Ba3Lu2O6 (No. 64)
functional: HSE06
calculated least direct gap: 3.91 eV
calculated band gap with spin-orbit coupling: 3.91 eV
density: 7.17 g/cm³
energy above competing phases: 20 meV/atom

Ti8Al4CN3 (No. 164)
functional: r2SCAN+rVV10
ratio of the second-greatest to the greatest of the three principal plasma energies: 1
share of sunlight that a flat surface absorbs: 48 %
transmittance of daylight through a film 10 nm thick: 25 %
plasmonic quality −ε1/ε2 at 633 nm: 0.00
reflectance at 633 nm: 43 %
contrast of the reflectance between polarisations at 633 nm: 6 points

CaZrTi2O7 (No. 2)
functional: HSE06
calculated band gap: 4.72 eV

thiospinel NiCo2S4
functional: r2SCAN
spin polarisation of the current, negative for the minority spin: 0.00 %
lowest plasma frequency of any direction: 2.75 eV
highest plasma frequency of any direction: 2.75 eV
resistivity times mean free path: 22.2 10⁻¹⁶ Ω m²
resistivity times mean free path, along the best axis: 22.2 10⁻¹⁶ Ω m²
resistivity times mean free path, along the worst axis: 22.2 10⁻¹⁶ Ω m²

ordered Ga0.2Al0.8Sb (No. 82), temperature: 300
functional: r2SCAN
lattice thermal conductivity along c at 300 K by the Boltzmann equation in r2SCAN: 39.23 W/(m K)
rise in the lattice thermal conductivity in r2SCAN at 300 K with one isotope of each element: 2.2 %

Ra2Sc2O5 (No. 55)
functional: r2SCAN
bulk modulus: 105 GPa

1T-HfS2
functional: r2SCAN
electronic permittivity by r2SCAN: 8.09
observed: electronic permittivity = 5.3 (CdI2 type, in the basal plane, 298 K, infrared reflectance)

Nb2C (Pnma), (101) surface
functional: r2SCAN
surface energy: 2.89 J/m2

Os2AuBe3 (No. 123)
functional: r2SCAN
spin polarisation of the current, negative for the minority spin: 0.00 %
lowest plasma frequency of any direction: 3.51 eV
highest plasma frequency of any direction: 7.82 eV
resistivity times mean free path: 7.8 10⁻¹⁶ Ω m²
resistivity times mean free path, along the best axis: 5.9 10⁻¹⁶ Ω m²
resistivity times mean free path, along the worst axis: 21.5 10⁻¹⁶ Ω m²

Ti6ON2 (No. 136)
functional: r2SCAN
formation energy: -1.62 eV/atom

Na2MnO3 (C2/m), wavelength: 214
functional: HSE06 with independent particles
absorption coefficient at 214 nm on HSE06's bands: 55.27 per μm
electronic permittivity by independent particles on HSE06's bands: 4.26
Abbe number on HSE06's bands: 14.6

Y4ZnSe3 (I4/mmm), (100) surface
functional: r2SCAN
surface energy: 0.69 J/m2

Y3Hf2N4 (No. 164)
functional: r2SCAN
width of the hyperbolic range of photon energy: 0.00 eV
chroma C*: 31
lightness L*: 83
redness a*: -4
yellowness b*: 30
least plasma energy over polarisations: 2.34 eV

Pr2Co14Al3 (No. 166)
functional: PBEsol
mean spin polarisation of a current that phonons alone scatter: 79 %
largest spin polarisation along any direction of a current that phonons alone scatter: 80 %
size of the mean spin polarisation of a current that phonons alone scatter: 79 %
phonon-limited resistivity at 300 K along the best direction: 42.13 μΩ cm

Cr4GeS8 (No. 216), temperature: 300, mass of: Ge, mass: 28.1
functional: Boltzmann equation in r2SCAN, with Ge's mass set to 28.1
remark: without scattering by spins
lattice thermal conductivity along b at 300 K by the Boltzmann equation in r2SCAN, with one element's mass changed: 12.71 W/(m K)
lattice thermal conductivity along c at 300 K by the Boltzmann equation in r2SCAN, with one element's mass changed: 12.71 W/(m K)

Y2MnFeO6 (P21/c), temperature: 300
functional: r2SCAN+U
remark: without scattering by spins
lattice thermal conductivity in its best direction at 300 K by the Boltzmann equation in r2SCAN+U: 6.04 W/(m K)
mean lattice thermal conductivity with one isotope of each element at 300 K by the Boltzmann equation in r2SCAN+U: 5.82 W/(m K)
lattice thermal conductivity along a at 300 K by the Boltzmann equation in r2SCAN+U: 5.90 W/(m K)
lattice thermal conductivity along b at 300 K by the Boltzmann equation in r2SCAN+U: 6.04 W/(m K)
lattice thermal conductivity along c at 300 K by the Boltzmann equation in r2SCAN+U: 5.51 W/(m K)

Ti4TaOs (No. 12)
functional: r2SCAN
formation energy: -0.28 eV/atom

PtTe (No. 131)
functional: r2SCAN
density: 10.09 g/cm³
energy above competing phases: 71 meV/atom
cohesive energy: 4.29 eV/atom
states at Fermi level: 0.09 per eV per atom

(211)-oriented Hf2N surface (No. 58)
functional: r2SCAN
surface energy: 2.44 J/m2

Ta3Mo (No. 225)
functional: r2SCAN
root-mean-square Fermi velocity: 6.80 10⁵ m/s
plasma frequency along a: 8.36 eV
plasma frequency along b: 8.36 eV
plasma frequency along c: 8.36 eV

Ag2Au3Zn3 (No. 99)
functional: PBEsol
density: 13.30 g/cm³
energy above competing phases: 24 meV/atom
states at Fermi level: 0.26 per eV per atom

MgBeSi2P4 (No. 82)
functional: r2SCAN
lattice thermal conductivity along a at 300 K by the Boltzmann equation in r2SCAN: 35.90 W/(m K)
lattice thermal conductivity along b at 300 K by the Boltzmann equation in r2SCAN: 35.90 W/(m K)
lattice thermal conductivity along c at 300 K by the Boltzmann equation in r2SCAN: 36.99 W/(m K)
free path beyond which half of the heat is carried at 300 K by the Boltzmann equation in r2SCAN: 203.9 nm
mean lattice thermal conductivity with one isotope of each element at 300 K by the Boltzmann equation in r2SCAN: 37.26 W/(m K)
share of the heat-carrying phonons' scattering that is by four-phonon collisions at 300 K by the Boltzmann equation in r2SCAN: 6.1 %

BaGa2SiS6 (No. 1)
functional: G0W0 with spin-orbit coupling
calculated band gap: 4.33 eV
observed: BaGa2SiS6 (trigonal, R3): band gap = 3.75 eV

Sr2Pt2In (No. 15)
functional: r2SCAN
formation energy: -0.93 eV/atom